Computed values

When MgPbSn4Se3S3 [P2/m] is calculated with DFT-PBEsol, the Hill shear modulus is 28.72 GPa, the E$_{Hill}$ is 72.98 GPa, the maximum zone-centre vibrational frequency of the computational cell is 225.6 cm⁻¹, the Poisson's ratio (Hill) is 0.271, the longitudinal wave velocity of the polycrystalline aggregate is 3.951 km/s and the v$_{t}$ (polycrystal) is 2.215 km/s.